First-principles data

triclinic BaB₂Te₂S₆ (P-1) | r²SCAN+rVV10 | electron density of states mass 2.5 m_e | effective density of conduction states at 300 K 1e+20 per cm³ | distance to the next conduction band 0.64 eV | hole mass 1.8 m_e | hole density of states mass 2.8 m_e | effective density of valence states at 300 K 1.2e+20 per cm³
trigonal KLiReF₆ (P-31c) | r2SCAN | electron density of states mass 32 m_e | effective density of conduction states at 300 K 4.6e+21 per cm³ | distance to the next conduction band of its spin 0.00 eV | distance to the conduction bottom of the other spin 1.56 eV | hole density of states mass 31 m_e | effective density of valence states at 300 K 4.4e+21 per cm³
monoclinic MgPu₂O₈ (C2/m) | r2SCAN | electron density of states mass 2.6 m_e | effective density of conduction states at 300 K 1e+20 per cm³ | distance to the next conduction band of its spin 0.02 eV | hole mass 9.1 m_e | hole density of states mass 9.7 m_e | effective density of valence states at 300 K 7.6e+20 per cm³
C30H26Cu3N4O10 (P-1) | r²SCAN+rVV10 | electron density of states mass 7.3 m_e | effective density of conduction states at 300 K 4.9e+20 per cm³ | distance to the next conduction band of its spin 0.63 eV | distance to the conduction bottom of the other spin 0.26 eV | hole mass 7.1 m_e | hole density of states mass 4.9 m_e
RbSm(CO3)2 (C2/c) | r2SCAN | electron density of states mass 1.3 m_e | effective density of conduction states at 300 K 3.7e+19 per cm³ | distance to the next conduction band 0.24 eV | hole mass 4.7 m_e | hole density of states mass 6.6 m_e | effective density of valence states at 300 K 4.3e+20 per cm³
monoclinic C₈H₅ClN₂O₂ (P2₁/c) | r²SCAN+rVV10 | electron density of states mass 13 m_e | effective density of conduction states at 300 K 1.2e+21 per cm³ | distance to the next conduction band 0.00 eV | hole mass 23 m_e | hole density of states mass 19 m_e | effective density of valence states at 300 K 2.1e+21 per cm³
monoclinic Ac₂PaPuN₆ (P2₁/c) | r2SCAN | electron density of states mass 4.2 m_e | effective density of conduction states at 300 K 2.2e+20 per cm³ | distance to the next conduction band of its spin 0.00 eV | hole mass 1.3 m_e | hole density of states mass 1.4 m_e | effective density of valence states at 300 K 4.2e+19 per cm³
monoclinic La₂Ti₃O₉ (C2/m) | r2SCAN | electron density of states mass 1.9 m_e | effective density of conduction states at 300 K 6.4e+19 per cm³ | distance to the next conduction band 0.05 eV | hole mass 2.1 m_e | hole density of states mass 8.0 m_e | effective density of valence states at 300 K 5.7e+20 per cm³
monoclinic ordered Cs₀.₅K₀.₅ZnCl₃ (C2/c) | r²SCAN+rVV10 | electron density of states mass 0.49 m_e | effective density of conduction states at 300 K 8.7e+18 per cm³ | distance to the next conduction band 0.80 eV | hole mass 5.1 m_e | hole density of states mass 3.8 m_e | effective density of valence states at 300 K 1.9e+20 per cm³
monoclinic AlPSe₃ (C2/m) | r²SCAN+rVV10 | electron density of states mass 0.98 m_e | effective density of conduction states at 300 K 2.4e+19 per cm³ | distance to the next conduction band 0.21 eV | hole mass 0.60 m_e | hole density of states mass 4.1 m_e | effective density of valence states at 300 K 2.1e+20 per cm³
triclinic Na₂LiNiCl₆ (P1) | r²SCAN+U | electron density of states mass 8.5 m_e | effective density of conduction states at 300 K 6.3e+20 per cm³ | distance to the conduction bottom of the other spin 1.90 eV | hole mass 2.8 m_e | hole density of states mass 2.9 m_e | effective density of valence states at 300 K 1.3e+20 per cm³
rhombohedral Mg₂In₃TiS₈ (R-3m) | r2SCAN | electron density of states mass 1.0 m_e | effective density of conduction states at 300 K 2.6e+19 per cm³ | distance to the next conduction band of its spin 0.00 eV | distance to the conduction bottom of the other spin 0.19 eV | hole mass 7.4 m_e | hole density of states mass 7.7 m_e